Calculated properties

Ge4SeS3 (space group P-1), P on Ge's site, an ordered alloy, on the 2i site with 2 S + 1 Se neighbours at a mean 2.47 Å by r2SCAN+rVV10 => Bader charge of the P atom in charge state +1 0.73 e, Bader charge of the P atom in charge state -1 0.21 e
clean AlN(10-10), neutral P atom on N's site, 1.23 nm² cell by r2SCAN+rVV10 => net Bader charge on the P atom in the outermost atomic layer -2.20 e, net Bader charge on the P atom in the second atomic layer -2.29 e, Bader charge of the P atom in the third atomic layer -2.37 e, P Bader charge (4th atomic layer) -2.36 e, Bader charge of P in the sixth atomic layer -2.37 e